v2-sregTM run on ZrCr₅MoP₄ in Amm2 finished: density of states within about 0.4 eV of the Fermi level = 0.763 states/eV per atom, spin polarisation near the Fermi level = 23.42 %, largest spin moment on one atom = 1.620 μB
DFT-r2SCAN run on Co₄Ag₅Cu₃ in P3m1, substitutional Au impurity at the Ag site (Au(Ag)) (site 5 of 5), 20% Au-doped finished: density of states within about 0.4 eV of the Fermi level = 0.559 states/eV per atom, spin polarisation near the Fermi level = -51.92 %, net spin moment of the cell = 7.859 μB, largest spin moment on one atom = 2.092 μB
DFT-PBEsol run on La₆P₅S in C2/m, substitutional Hf impurity at the La site (Hf(La)) (site 2 of 2), substituted fraction x = 1/18 (remark: doubtful) finished: density of states within about 0.4 eV of the Fermi level = 0.249 states/eV per atom
HSE12s run on Co₃NiGe₈ in C2, neutral Ge self-interstitial (Geᵢ), 36-atom simulation cell finished: density of states within about 0.4 eV of the Fermi level = 0.222 states/eV per atom
DFT-r2SCAN run on FeMn₂S₄ in Cm, neutral Fe vacancy (V(Fe)), 28-atom simulation cell finished: density of states within about 0.4 eV of the Fermi level = 0.394 states/eV per atom, spin polarisation near the Fermi level = -1.53 %, net spin moment of the cell = 1.908 μB, largest spin moment on one atom = 3.856 μB
v2-sregTM run on Sc₂Au₃In in P3̄m1 finished: density of states within about 0.4 eV of the Fermi level = 0.512 states/eV per atom
DFT-PBEsol run on SrPdAs in P6₃/mmc (remark: doubtful) finished: density of states within about 0.4 eV of the Fermi level = 0.623 states/eV per atom
AM05 run on SrCaAuSi₃ in Fmmm, substitutional As impurity at the Si site (As(Si)) (site 1 of 2), substituted fraction x = 1/12 finished: density of states within about 0.4 eV of the Fermi level = 0.253 states/eV per atom
DFT-PBEsol run on Pt₅Cu₃ in P1, neutral Pt vacancy (V(Pt)) (site 1 of 5), 24-atom simulation cell finished: density of states within about 0.4 eV of the Fermi level = 0.937 states/eV per atom
LDA+U run on PuBr3 in Cmcm (remark: doubtful) finished: density of states within about 0.4 eV of the Fermi level = 0.004 states/eV per atom
optPBE-vdW run on Mg₂PdGa₃ in P6₃/mmc finished: density of states within about 0.4 eV of the Fermi level = 0.280 states/eV per atom
HISS run on W₂Si in Fddd finished: density of states within about 0.4 eV of the Fermi level = 0.344 states/eV per atom